Computed values

Calculations on tetragonal lead zirconium oxide (PbZrO3) (P4mm) (lattice fixed to that of PbTiO3) with DFT (LDA) yield a theoretical direct gap Eg,dir of 2.545 eV.
Calculations on Ca2SbPS6 (Fm-3m) with optB86b-vdW yield an electronic density of states near the Fermi level (within about 0.2 eV) of 0.472 states/eV per atom.
With DFT-PBEsol, we obtain for LiAuS (P63/mmc) (remark: doubtful) a density of 7.461 g/cm³.
With DFT-PBE, we obtain for orthorhombic MgCuPCl (Pmm2) (+1.5% uniaxial deformation along [100]) an electronic density of states near the Fermi level (within about 0.2 eV) of 0.271 states/eV per atom, a ⟨vF⟩ of 4.595 10⁵ m/s, a strain energy of 0.725 meV/atom and a uniaxial tensile stress (negative in compression) of 0.755 GPa.
With DFT-PBE, we obtain for hexagonal Cr4GaAlC2 (P-6m2) (under biaxial strain of -1% in the (0001) plane) an electronic density of states near the Fermi level (within about 0.2 eV) of 0.820 states/eV per atom, a strain energy of 2.506 meV/atom and an avg. in-plane stress (+ = tension) of -3.771 GPa.
With DFT-PBEsol, we obtain for tetragonal Ga7AlP8 (P-4m2) (under biaxial strain of +2.4% in the (001) plane) an effective mass of electrons of 0.32 m₀.
With AM05, we obtain for LaPd3 (Pm-3m) (on the lattice of ScPd3) a theoretical Eg of 0.00 eV. Measurements on unstrained LaPd3 (Pm-3m) find a band gap of 0 eV (a metal, no gap).
With DFT-PBEsol, we obtain for trigonal Ta6CN2 (P312) an a-axis length of 5.299 Å, a cell length c of 4.909 Å, a density of 15.66 g/cm³ and an average nearest-neighbor distance ⟨dNN⟩ of 2.152 Å.
Calculations on orthorhombic gallia (Ga2O3) (Pna21) (lattice fixed to that of Al2O3) with hybrid DFT (HSE06) yield a theoretical Eg of 5.45 eV. When unstrained Ga2O3 (κ, Pna21) is measured, the band gap is 4.9 eV.
Calculations on orthorhombic silicon carbide (SiC) (Pmm2) with DFT-PBEsol yield an electronic density of states near the Fermi level (within about 0.4 eV) of 0.128 states/eV per atom.
With DFT-PBEsol, we obtain for Nb2AsP (Imm2) (-0.8% biaxial strain in the (001) plane) an electronic density of states near the Fermi level (within about 0.2 eV) of 0.178 states/eV per atom, a strain energy of 2.430 meV/atom and an avg. in-plane stress (+ = tension) of -2.843 GPa.
With LDA (VWN), we obtain for 1T-NiTe2 (P-3m1) an electronic density of states near the Fermi level (within about 0.2 eV) of 0.532 states/eV per atom and a ⟨vF⟩ of 5.977 10⁵ m/s.